Calculated properties

We ran HSE12s on intermetallic VPt (space group P4/mmm, tetragonal) and found that its density of states within about 0.2 eV of the Fermi level is 0.454 states/eV per atom and its mean Fermi velocity is 6.639 10⁵ m/s.
We ran r2SCAN on Cu2HgSnSe3Te (space group Cm, monoclinic) and found that its density of states within about 0.2 eV of the Fermi level is 0.055 states/eV per atom.
When titanium niobium nitride (Ti2Nb2N3) (space group I4/mmm, tetragonal) (on the lattice of Ti2Mo2N3) is calculated with HSEsol, the density of states within about 0.2 eV of the Fermi level is 0.355 states/eV per atom.
We ran r2SCAN+SOC on Hf6NiGe2 (space group P-62m) (+1% uniaxial strain along [0001], other dimensions held) and found that its density of states within about 0.2 eV of the Fermi level is 0.837 states/eV per atom, its energy relative to the unstrained cell is 0.942 meV/atom and its uniaxial stress, positive in tension is 1.630 GPa.
When copper tin sulfide (Cu3Sn2S2) (space group R-3m, rhombohedral) is calculated with SG4, the density of states within about 0.2 eV of the Fermi level is 0.428 states/eV per atom.
We ran HSE06 on LuAu5 (space group F-43m) and found that its density of states within about 0.2 eV of the Fermi level is 0.514 states/eV per atom, its shear modulus (Hill average) is 15.49 GPa, its Young's modulus (Hill average) is 44.65 GPa, its elastic constant C11 is 142.3 GPa, its elastic constant C12 is 119.5 GPa and its elastic constant C44 is 19.06 GPa.
We ran WC on Ga5PBi3Sb (space group Imm2, orthorhombic) and found that its density of states within about 0.2 eV of the Fermi level is 0.102 states/eV per atom.
When intermetallic Er2Ni2Al (space group Immm, orthorhombic) is calculated with PBEsol, the density of states within about 0.2 eV of the Fermi level is 2.899 states/eV per atom, the spin polarisation near the Fermi level is -75.52 % and the largest spin moment on one atom is 2.545 μB.
We ran optB86b-vdW on Pd3TeSe5 (space group R3, rhombohedral) and found that its density of states within about 0.2 eV of the Fermi level is 0.441 states/eV per atom.
When Ti2Pt2Cu2InAl (space group P-4m2, tetragonal) is calculated with r2SCAN, the density of states within about 0.2 eV of the Fermi level is 0.405 states/eV per atom.
When VMoP2 (space group Imm2) is calculated with r2SCAN+D3(BJ)-ATM, the density of states within about 0.2 eV of the Fermi level is 0.502 states/eV per atom, the mean Fermi velocity is 3.909 10⁵ m/s, the Drude plasma energy (mean over directions) is 4.101 eV and the resistivity times mean free path, ρλ (mean over directions) is 12.88 10⁻¹⁶ Ω m².
When intermetallic WPd3In2 (space group P4/mmm, tetragonal) is calculated with r2SCAN, the density of states within about 0.2 eV of the Fermi level is 0.515 states/eV per atom.
When Y4As3Sb (space group Cmmm, orthorhombic) is calculated with LDA, the density of states within about 0.2 eV of the Fermi level is 0.127 states/eV per atom.
When intermetallic HfMoZn4 (space group F-43m, cubic) is calculated with r2SCAN, the density of states within about 0.2 eV of the Fermi level is 0.438 states/eV per atom, the Drude plasma energy (mean over directions) is 2.501 eV and the resistivity times mean free path, ρλ (mean over directions) is 24.81 10⁻¹⁶ Ω m².
We ran PBEsol on hafnium zirconium carbide (Hf3ZrC4) (space group P-6m2, hexagonal) and found that its density of states within about 0.2 eV of the Fermi level is 0.133 states/eV per atom.
We ran r2SCAN+rVV10 on Pb2Fe2OS2F2 (space group I4/mmm, tetragonal) (-3% biaxial strain in the (001) plane) (remark: doubtful: the run may have ended in a false, metastable or unconverged electronic or spin state) and found that its density of states within about 0.2 eV of the Fermi level is 0.221 states/eV per atom and its spin polarisation near the Fermi level is -96.32 %.
When strontium palladium silicide (SrPd2Si2) (space group I4/mmm, tetragonal) is calculated with PBEsol, the density of states within about 0.2 eV of the Fermi level is 0.571 states/eV per atom, the Drude plasma energy (mean over directions) is 5.264 eV, the Drude plasma energy (in the basal plane) is 5.220 eV, the Drude plasma energy (along c) is 5.351 eV, the resistivity times mean free path, ρλ (mean over directions) is 11.03 10⁻¹⁶ Ω m² and the resistivity times mean free path, ρλ (in the basal plane) is 10.45 10⁻¹⁶ Ω m².
We ran r2SCAN on intermetallic Pd2AgGa (space group P4/mmm, tetragonal) and found that its density of states within about 0.2 eV of the Fermi level is 0.283 states/eV per atom, its mean Fermi velocity is 8.916 10⁵ m/s, its Drude plasma energy (mean over directions) is 6.762 eV, its Drude plasma energy (in the basal plane) is 6.218 eV, its Drude plasma energy (along c) is 7.736 eV and its resistivity times mean free path, ρλ (mean over directions) is 11.18 10⁻¹⁶ Ω m².
When intermetallic RhPtAl2 (space group I4/mmm, tetragonal) is calculated with WC, the density of states within about 0.2 eV of the Fermi level is 0.263 states/eV per atom and the mean Fermi velocity is 8.666 10⁵ m/s.
We ran r2SCAN+SOC on tantalum niobium hafnium nitride (Ta2NbHfN4) (space group Pmm2, orthorhombic) and found that its density of states within about 0.2 eV of the Fermi level is 0.417 states/eV per atom.
When barium lanthanum nickel oxide (BaLaNiO4) (space group I4mm, tetragonal) is calculated with r2SCAN, the density of states within about 0.2 eV of the Fermi level is 0.162 states/eV per atom.
When intermetallic RuAl7 (space group Cmmm, orthorhombic) is calculated with HSE12, the density of states within about 0.2 eV of the Fermi level is 0.302 states/eV per atom.
When ZrTaS4 (space group Cm) is calculated with HISS, the density of states within about 0.2 eV of the Fermi level is 0.555 states/eV per atom.
We ran HSE06 on intermetallic Ca4MgAg (space group P4/mmm, tetragonal) and found that its density of states within about 0.2 eV of the Fermi level is 0.782 states/eV per atom.